Computed values

1. a free-standing (110) film of 4 cation layers cut from non-polar orthorhombic (Pbcn) ZrO2, indexed on a 5.0 × 5.6 × 5.2 Å cell, with 2 H2O taken up on each face per 39 Å² cell: r²SCAN+rVV10 (remark: not checked against measurements; the Pbcn crystal isn't quite a minimum; it may have no barrier to the lower form; sensitive to the arrangement of H; only metastable; the k-mesh can miss a band edge) ionisation energy (mean of both faces) 6.64 eV, E_vac − E_CBM averaged over both faces 1.94 eV, calculated bandgap (counting any surface states) 4.70 eV
2. free-standing (101)-cut membrane of rutile-structured TiO2 (P42/mnm) comprising 6 cationic layers, 2 by 1 cell, each surface having taken up 2 HF for every 50 Å²: r²SCAN+rVV10 (remark: the same calculation in HSE06 missed its lab check; sensitive to the arrangement of H; the k-mesh can miss a band edge) ionisation energy from the bulk band edge (mean of both faces) 7.71 eV
3. isolated Al2O3(001) slab of 7 cation layers built from the θ phase (C2/m), hkl relative to a 11.8 Å × 2.9 Å × 5.6 Å cell, unpassivated: r²SCAN+rVV10 (remark: not checked against measurements; the k-mesh can miss a band edge) IP (surface with the higher vacuum level) 8.63 eV, ionisation potential referenced to the lower of the two faces' vacuum levels 6.85 eV, electron affinity χ on the side with the higher vacuum level 4.95 eV, electron affinity of the surface with the lower vacuum level 3.18 eV, calculated bandgap (counting any surface states) 3.67 eV
4. slab model of the tetragonal HfO2 (112) surface (P42/nmc, free-standing, 8 cation layers), planes indexed using lattice constants 3.6, 3.6, 5.2 Å, after adsorption of 1 H2O on each face of the 36 Å² cell: r²SCAN+rVV10 (remark: not checked against measurements; it may have no barrier to the lower form; sensitive to the arrangement of H; only metastable; the k-mesh can miss a band edge) IP (surface with the higher vacuum level) 7.58 eV, ionisation potential referenced to the lower of the two faces' vacuum levels 7.40 eV, electron affinity χ on the side with the higher vacuum level 2.78 eV, electron affinity of the surface with the lower vacuum level 2.60 eV, calculated bandgap (counting any surface states) 4.80 eV
5. a free-standing (001) film of 5 cation layers cut from monoclinic (P21/c) Hf0.5Zr0.5O2, Hf and Zr in alternate planes, bare: HSE06 on r²SCAN+rVV10 geometries (remark: this method missed its lab check; the k-mesh can miss a band edge) bulk-based ionization potential (IP) of the surface with higher E_vac 8.43 eV, ionization energy (IE) from the bulk VBM to the lower of the two faces' vacuum levels 8.38 eV
6. (110)-cut slab of B1-GaN (Fm-3m) with 16 cationic layers and vacuum on both sides, bare surfaces: one-shot HSE06 on r²SCAN+rVV10 orbitals and geometries (remark: this method missed its lab check; the k-mesh can miss a band edge) ionisation energy from the bulk band edge (mean of both faces) 6.14 eV
7. unsupported (100) thin film of fluorite-structured CeO2 (Fm-3m) with 6 cation layers, double-sided H2O adsorption, 2 per side per 29 Å² cell: HSE06 on r²SCAN+rVV10 geometries (remark: this method missed its lab check; sensitive to the arrangement of H; the k-mesh can miss a band edge) ionisation energy from the bulk band edge (mean of both faces) 7.00 eV